## ordered ZnBe$_{2}$Se$_{0.5}$S$_{2.5}$ in P1, triclinic
r²SCAN+rVV10 results
net magnetization: 0.00 Bohr magnetons per atom

## Zr$_{5}$Hg$_{4}$C$_{4}$ in P-3m1, trigonal
r²SCAN results
computed band gap E$_{g}$: 0.00 eV

## Sc$_{6}$Pd$_{7}$Al$_{16}$ in R3m, rhombohedral
r²SCAN results
D$_{calc}$: 4.98 g/cm³
E$_{hull}$ (compound itself excluded from the hull): 59 meV per atom
cohesive energy: 4.52 eV per atom
DOS(E$_{F}$): 0.55 per eV per atom

## CaNd2Ga2O7 in Cmc21
r²SCAN results
remark: 4f moments left out
net magnetization: 0.00 Bohr magnetons per atom

## NiPt$_{2}$ in Pnma, orthorhombic
r²SCAN results
site magnetic moment (max.): 1.10 μ_B
saturation magnetization: 0.45 T
abs((N_↑ − N_↓)/(N_↑ + N_↓)) at E$_{F}$: 37 %
energetic preference for ferromagnetism over the lowest-lying alternative ordering: 31 meV per magnetic atom

## Mn$_{5}$Co$_{3}$B$_{32}$ in P2/m, monoclinic
r²SCAN results
mean atomic volume: 7.2 A^3/atom

## ThSn2GeO8 in I-42m
r²SCAN results
mean atomic volume: 12.3 A^3/atom

## Cs3Nb9Sb7 in P-6m2, no spin
r²SCAN+rVV10 results
D$_{calc}$: 6.58 g/cm³
cohesive energy: 4.72 eV per atom
DOS(E$_{F}$): 0.65 per eV per atom

## ordered inverse spinel Zn$_{2}$SnO$_{4}$ in P4$_{1}$22, tetragonal
r²SCAN+rVV10 results
net magnetization: 0.00 Bohr magnetons per atom

## Ta$_{2}$Te$_{2}$O$_{9}$ in Pbcn, orthorhombic
r²SCAN results
D$_{calc}$: 7.27 g/cm³
E$_{hull}$ (compound itself excluded from the hull): 51 meV per atom
cohesive energy: 5.66 eV per atom

## Al2SiO5 in C2/c
r²SCAN results
net magnetization: 0.00 Bohr magnetons per atom

## Cu$_{2}$WO$_{4}$ in Cmc2$_{1}$, orthorhombic
r²SCAN results
net magnetization: 0.00 Bohr magnetons per atom

## NdPaO$_{4}$ in I4$_{1}$/amd, tetragonal
r²SCAN, harmonic results
lowest zone-centre optical mode frequency calculated with r2SCAN (negative if imaginary): 95 cm^-1
highest q = 0 phonon frequency from the analytic part of the r2SCAN dynamical matrix: 638 cm^-1
DFT (r2SCAN) frequency of the lowest-lying period-doubling lattice mode (imaginary taken as negative): 66 cm^-1
r2SCAN most negative phonon frequency (0 if no imaginary modes): 0 cm^-1
highest phonon frequency calculated with r2SCAN: 638 cm^-1
mean vibrational frequency from the r²SCAN functional: 315 cm^-1

## Li$_{2}$CdSe$_{2}$ in P4$_{2}$/nmc, tetragonal, (102) surface plane
r²SCAN+rVV10 results
surface formation energy: 0.42 J m⁻²

## Li$_{15}$MnPO$_{7}$ in P1, triclinic
HSE06 results
computed minimum vertical gap between the valence and conduction bands: 2.96 eV

## LaDyGe in I4/mmm
r²SCAN results
D$_{calc}$: 7.30 g/cm³
E$_{hull}$ (compound itself excluded from the hull): 21 meV per atom
DOS(E$_{F}$): 0.68 per eV per atom

## Se$_{2}$S$_{6}$ in Fddd, orthorhombic, As$_\text{Se}$ center
r²SCAN+rVV10, against HSE06's band edges results
defect donor level below the conduction band edge: 2.22 eV
defect acceptor level above the valence band edge: 1.82 eV
ionization energy of the deepest defect level, measured from the nearer band edge: 0.85 eV
peak position of the acceptor luminescence band: 1.65 eV
classical barrier for nonradiative carrier capture: 3.83 eV

## KBaMnUO$_{6}$ in P4/nmm, tetragonal
HSE06 results
computed band gap E$_{g}$: 3.18 eV

## LaNi$_{3}$Ge$_{3}$ in C2/m, monoclinic
r²SCAN results
net magnetization: 0.00 Bohr magnetons per atom

## NbMo$_{2}$O$_{6}$ in P4$_{2}$/mnm, tetragonal
r²SCAN results
site magnetic moment (max.): 0.89 μ_B
saturation magnetization: 0.00 T
energetic preference for ferromagnetism over the lowest-lying alternative ordering: -69 meV per magnetic atom

## ScCu$_{24}$Al$_{7}$ in Pm-3m, cubic
r²SCAN results
net magnetization: 0.00 Bohr magnetons per atom

## ordered Sr$_{0.5}$Ca$_{0.5}$O in R-3m, rhombohedral
r²SCAN results
self-trapped hole (STH) binding energy: 0.31 eV
STH level depth: 1.09 eV

## CuAu$_{7}$(SeO$_{3}$)$_{8}$ in P-1, triclinic, wavelength: 1310, thickness: 1000, diameter: 30, bias: 2, gap: HSE06, bands: semilocal
HSE06, with r²SCAN's spin-orbit correction results
computed absorber energy bandgap (E$_{g}$) in the photodiode: 0.82 eV

## Ga4SnSb2Te in I-42m, carriers: electrons
HSE06 results
smallest principal electron effective mass (HSE06): 0.04 m_0
HSE06 electron effective mass along the heaviest direction: 0.04 m_0
assured conduction-band density of states effective mass at the HSE06 level: 0.04 m_0
electron Fermi-surface complexity factor calculated with the HSE06 hybrid functional: 0.9
assured electron Fermi-surface complexity factor N$_{v}$*K* at the HSE06 level: 0.9
min[E$_{CB2}$(k) − E$_{CB1}$(k)] for k near the CBM (HSE06): 0.12 eV

## raspite (PbWO$_{4}$)
r²SCAN results
ion-clamped dielectric constant: 4.71
minimum optical phonon frequency at q = 0: 32 cm^-1
frequency of the highest optical mode at the Γ point (LO–TO splitting included): 902 cm^-1
expt.: PbWO4 (I41/a): electronic permittivity = 4.3 (single crystal, in the basal plane, 293 K, infrared reflectivity oscillator fit)

## MnGa$_{3}$ in P4$_{2}$/mnm, tetragonal, double counting: fixed, kelvin: 600
r²SCAN+DMFT at 600 K with a fixed double counting, paramagnetic results
energy gap from paramagnetic DMFT: 0.0 eV

## NbCu$_{3}$Pb$_{10}$ in I4/m, tetragonal
r²SCAN results
net magnetization: 0.00 Bohr magnetons per atom

## Ni2Cu49Ge6 in Cm, (001) surface
RPBE results
RPBE-calculated hydrogen adsorption energy ΔE_H*: -0.34 eV
OH adsorption energy using the revised PBE functional of Hammer, Hansen and Nørskov: -0.10 eV
E$_{ads}$(H) − E$_{ads}$(OH) (RPBE): -0.24 eV

## Ac$_{2}$O$_{3}$ in P-3m1, trigonal
r²SCAN results
D$_{calc}$: 9.09 g/cm³
E$_{hull}$ (compound itself excluded from the hull): -464 meV per atom
cohesive energy: 6.71 eV per atom
expt.: density = 9.19 g/cm³ (printed as specific gravity)

## V$_{10}$S$_{21}$ in P-1, triclinic
r²SCAN+rVV10 results
shear modulus G: 29 GPa
modulus of elasticity: 71 GPa

## CaSnTe$_{2}$ in Cmcm, orthorhombic
r²SCAN+rVV10 results
net magnetization: 0.00 Bohr magnetons per atom

## Nb4AlSb2 in I4/mcm, interstitial O
r²SCAN results
binding energy of a single interstitial O atom: 2.12 eV
effective volume of one added oxygen atom: 10.8 Å^3
net cell magnetic moment change ΔM for one added O atom: 0.00 μ_B